Simulation summary

r2SCAN meta-GGA gives a neutral Bi-on-In antisite in Pt9In2Bi (space group P4/mmm) (24-atom cell) a DOS within ~0.4 eV of EF of 0.433 states/eV per atom. HSE06 hybrid DFT gives the (10-10) surface of Rh-Co compound Rh2Co (space group P-3m1) (4.6 Å film) a DOS within ~0.2 eV of EF of 0.432 states/eV per atom, a spin polarization around the Fermi energy of -22.88 % and a largest atomic spin magnetic moment of 2.314 Bohr magnetons. SevenNet-l3i5 (machine-learned potential) gives ordered Ni2AlSi2.5Ge0.5 (space group P1) a mean atomic volume of 13.5 Å3/atom. HSE06 hybrid DFT predicts that neutral N in an interstitial position in Mg-Y-Pd compound Mg2YPd5 (space group I4/mmm) (32-atom cell) has a DOS within ~0.4 eV of EF of 0.237 states/eV per atom. BEEF-vdW gives the (010) surface of TeSO4 (space group Ima2) (12.3 Å film) an ionization potential of 7.46 eV. r²SCAN+D3(BJ) gives the (001) surface of AuAsTe (space group C2/m) (6.6 Å film) (remark: doubtful: it includes the strain energy of another functional's geometry) a γ_surf of 0.28 J/m². rev-vdW-DF2 gives a Sc atom occupying an Y lattice site in Y-Rh-Ni-In compound Y3Rh2NiIn3 (space group P31m) (1 in 9) (remark: doubtful: it includes the strain energy of another functional's geometry) an energy of substitution of 0.26 eV. DFT-LDA predicts that Ti3Ge (space group Cmcm) has a DOS within ~0.4 eV of EF of 1.146 states/eV per atom.